{"formula": "amorphous HfO2 with 6.7 OH per nm²", "case": "N atom (in C4H12HfN2; bonded to 2 C and Hf, and to Hf of the surface) of the adsorbed product of the step O-H* + O-Hf(NMe2)3* → (O)2Hf(NMe2)2* + HNMe2 (earlier: Hf(NMe2)4 binds at O-H and loses NMe2 as HNMe2), coverage 0.84 per nm²", "xc": "PBEsol ΔSCF on r2SCAN+rVV10 geometries", "remark": "its lab check passed, but had no case like this; one small patch, and a learned potential made the glass; the product may have lower forms", "N 1s core ionization energy (relative to the vacuum level of the surface with no adsorbate, calibrated using one experimental peak) [eV]": 402.39}